r2SCAN predicts that TaVMoO8 (space group Cm) (at 5 GPa) has a directionally averaged hole effective mass (harmonic mean) of 2.121 m_0.

PET-OMat-S (machine-learned potential) predicts that LaPtSb (space group F-43m, #216) (lattice fixed to that of HoPtSb) has a minimum optical phonon frequency ω_min at the Γ point (imaginary modes negative) of 122.7 cm^-1.

optB88-vdW gives WZrSe4 (space group P-6m2) (on the lattice of WMoSe4) a DOS near E_F (about ±0.2 eV) of 0.285 states/eV per atom.

rev-vdW-DF2 gives Ge2BiSb3Te8 (space group Pm) (+2% biaxial strain in the (001) plane) a strain-induced change in total energy of 5.115 meV per atom and an average in-plane stress (tensile positive) of 1.291 GPa.